DFT results

Calculations on the reaction CH3C(C)CHC(CH3)CH2O* + O* → CH3C(C)CHC(CH3)CHO* + OH* on Ru(0001) with RPBE//rev-vdW-DF2 yield an activation energy E_a (reference: reactants adsorbed separately) of 1.83 eV.
Calculations on the reaction BCl* + H* → HCl* + B* on Mo(321) with RPBE//rev-vdW-DF2 (remark: only an estimate, as no saddle converged) yield an activation energy E_a (reference: reactants adsorbed separately) of 2.99 eV.
Calculations on the reaction Rh(acac)(cod)* + O* → Rh(CH3C(O)CHC(CH2)O)(cod)* + OH* on Rh(211) (acac: acetylacetonate, cod: 1,5-cyclooctadiene) with optB88-vdW//rev-vdW-DF2 (remark: the same calculation in rev-vdW-DF2 missed its lab check) yield an activation energy E_a (reference: reactants adsorbed separately) of 1.01 eV.